Simulation summary

When Cd5(BO3)3Cl (Cm) is calculated with r²SCAN, the strongest Raman line is 54 cm-1, the strongest Raman line percent of area is 10, the strongest Raman line efficiency is 22 ×10⁻⁹ per cm per sr, the total Raman efficiency is 220 ×10⁻⁹ per cm per sr and the mean electronic permittivity is 3.58.
When Al2SiS (I-42d) is calculated with r²SCAN, the strongest Raman line is 325 cm-1, the strongest Raman line percent of area is 71, the strongest Raman line efficiency is 5100 ×10⁻⁹ per cm per sr, the total Raman efficiency is 7100 ×10⁻⁹ per cm per sr and the mean electronic permittivity is 8.70.